Simulation summary

amorphous Ga-Zn-O with Ga:Zn = 5:1, Ga atom (bonded to 4 O; to 5 O without the defect; 3.85 Å from the defect) at an O vacancy holding two H (charge 0; as two H on metals; the missing O was bonded to 3 Ga; nearest metals Ga at 1.9 Å, Ga at 2.1 Å, Ga at 2.6 Å, Ga at 3.0 Å and Ga at 3.4 Å) / LAK on r²SCAN geometries (remark: such values missed their lab check; a learned potential made the glass) / nuclear quadrupole coupling constant C_Q of ⁷¹Ga: 28.8 MHz